First-principles data

1. BaSrHfZrO6 (F-43m), +2% equibiaxial strain in (001): r²SCAN density 6.621 g/cm³, mean distance to the nearest neighbour 2.256 Å, shortest distance from Sr to its first shell of neighbours 2.956 Å, longest distance from Sr to its first shell of neighbours 2.999 Å, strain normal to the (001) plane -0.915 %
2. CaCdFe5Zn5 (P3m1): PBEsol density 7.071 g/cm³, mean distance to the nearest neighbour 2.526 Å, lattice constant a 4.983 Å, lattice constant c 8.285 Å, mean distance from the Fe site to its first shell of neighbours 2.491 Å